Calculated properties

monoclinic C14H11N3S in C2, monoclinic | r2SCAN+rVV10 | number of electrons in occupied 2p states per C atom: 2.8 | occupied C 2p band centre relative to the VBM: -5.18 eV | number of electrons in occupied 1s states per H atom: 0.7 | occupied H 1s band centre relative to the VBM: -6.33 eV | number of electrons in occupied 2p states per N atom: 3.4 | occupied N 2p band centre relative to the VBM: -5.86 eV
orthorhombic Ba3Sn3Zn2 in Cmcm, orthorhombic | r2SCAN meta-GGA | number of electrons in occupied 5p states per Ba atom: 6.0 | occupied Ba 5p band center relative to the Fermi level: -14.29 eV | number of electrons in occupied 3d states per Zn atom: 10 | occupied Zn 3d band center relative to the Fermi level: -7.61 eV | number of electrons in occupied 5s states per Sn atom: 1.7 | occupied Sn 5s band center relative to the Fermi level: -7.33 eV
rhombohedral Nb2Se8TaV in R3m, rhombohedral | r2SCAN+rVV10 | number of electrons in occupied 5d states per Ta atom: 3.9 | number of electrons in occupied 4d states per Nb atom: 4.1 | number of electrons in occupied 3d states per V atom: 3.8 | occupied V 3d band center relative to the Fermi level: -2.22 eV | number of electrons in occupied 4p states per Se atom: 4.3 | occupied Se 4p band center relative to the Fermi level: -3.07 eV
orthorhombic BaScTe3 in Pnma, orthorhombic | r2SCAN+rVV10 | number of electrons in occupied 5p states per Ba atom: 6.0 | occupied Ba 5p band center relative to the Fermi level: -12.76 eV | number of electrons in occupied 3d states per Sc atom: 1.7 | number of electrons in occupied 5s states per Te atom: 1.8 | occupied Te 5s band center relative to the Fermi level: -10.11 eV | number of electrons in occupied 5p states per Te atom: 4.8
BaY2Ga6 in P6/mmm | r2SCAN meta-GGA | number of electrons in occupied 4p states per Ga atom: 2.5 | occupied Ga 4p band center relative to the Fermi level: -2.57 eV
rhombohedral NaSe2Ti in R-3m, rhombohedral | r2SCAN meta-GGA | number of electrons in occupied 3d states per Ti atom: 2.7 | occupied Ti 3d band center relative to the Fermi level: -2.62 eV | number of electrons in occupied 4p states per Se atom: 4.9 | occupied Se 4p band center relative to the Fermi level: -3.63 eV
hexagonal MnMoSe4 in P-6m2, hexagonal | r2SCAN+rVV10 | number of electrons in occupied 3d states per Mn atom: 5.5 | occupied Mn 3d band centre relative to the VBM: -3.04 eV | number of electrons in occupied 4d states per Mo atom: 5.2 | occupied Mo 4d band centre relative to the VBM: -3.01 eV | number of electrons in occupied 4p states per Se atom: 4.3 | occupied Se 4p band centre relative to the VBM: -3.47 eV
trigonal AsBO5Ra in P3121, trigonal | r2SCAN meta-GGA | number of electrons in occupied 2p states per O atom: 5.0 | occupied O 2p band centre relative to the VBM: -2.67 eV
monoclinic Ag7FSe3 in Cm, monoclinic | r2SCAN meta-GGA | number of electrons in occupied 4d states per Ag atom: 9.8 | occupied Ag 4d band center relative to the Fermi level: -4.12 eV | number of electrons in occupied 4p states per Se atom: 4.8 | occupied Se 4p band center relative to the Fermi level: -3.31 eV | number of electrons in occupied 2p states per F atom: 5.7 | occupied F 2p band center relative to the Fermi level: -4.65 eV
monoclinic SrAlF5 (strontium aluminum fluoride) in P21/c, monoclinic | r2SCAN meta-GGA | number of electrons in occupied 3p states per Al atom: 0.5 | occupied Al 3p band centre relative to the VBM: -3.00 eV | number of electrons in occupied 2p states per F atom: 5.7 | occupied F 2p band centre relative to the VBM: -1.59 eV
tetragonal CaHfMg14 in P4/mmm, tetragonal | r2SCAN meta-GGA | number of electrons in occupied 5d states per Hf atom: 4.0 | occupied Hf 5d band center relative to the Fermi level: -1.16 eV
orthorhombic LiNaRb2S2 in Ibam, orthorhombic | r2SCAN+rVV10 | number of electrons in occupied 4p states per Rb atom: 6.0 | occupied Rb 4p band centre relative to the VBM: -10.68 eV | number of electrons in occupied 3p states per S atom: 5.4 | occupied S 3p band centre relative to the VBM: -0.76 eV